O₄PbSi (C222₁) was studied in HSE06+BSE, where its binding energy E_bind of the lowest momentum-direct exciton equals 0.876 eV and its optical gap (lowest bright exciton) equals 2.442 eV.

monoclinic aluminum niobate (-1.5% uniaxial strain parallel to [010]) was studied in HSE06+BSE, where its binding energy E_bind of the lowest momentum-direct exciton equals 1.071 eV, its optical gap (lowest bright exciton) equals 4.473 eV and its index of refraction at 589 nm (excitons included) equals 2.081.

Within HSE06+BSE, α-magnesium sulfate (at 2.5 gigapascals) is found to have a binding energy E_bind of the lowest momentum-direct exciton of 1.224 eV and an index of refraction at 589 nm (excitons included) of 1.667. As measured, MgSO4 (orthorhombic, Cmcm) at ambient pressure has a refractive index of 1.56 (at 589 nm, single value).

Within HSE06+BSE, Br₃Te (Cm) is found to have a binding energy E_bind of the lowest momentum-direct exciton of 1.077 eV and an optical gap (lowest bright exciton) of 2.233 eV.